First-principles data

compound  system  functional  remark  preferred charge state in the p-type limit (Fermi level at the GaN VBM) [e]  q (E_F at GaN CBM) [e]
N(Si)2(Ga) dangling-bond defect near the interfaces of Si3N4 with the polar faces of GaN  a-Si3N4/GaN(0001) Ga-face, interface 1, 1.3 Å into the a-Si3N4  HSE06  one site in one model; shallow levels aren't counted; the carrier is trapped on other atoms nearby  1  -1